| Formula | Space group | Method | Remark | Effective mass of electrons [m_0] |
|---|---|---|---|---|
| cadmium magnesium zinc selenide (Cd₂MgZn₃Se₆) | P1 | MVS | - | 0.18 |
| tantalum cobalt silicide (TaCoSi) | F-43m | EV93 | - | 1.53 |
| MgScIrGe | F-43m | DFT (PBEsol) | doubtful | 0.24 |
| Cd3HgS3Se | P3m1 | GLLB-SC | - | 0.11 |